DFT results

KPb3 in Pm-3m by DFT (PBE) (remark: doubtful) -> N(E) within ~0.4 eV of EF 0.483 states/eV per atom
niobium tungsten molybdenum selenide Nb2WMoSe8 in Pmm2, #25 by r²SCAN+rVV10 -> N(E) within ~0.4 eV of EF 0.486 states/eV per atom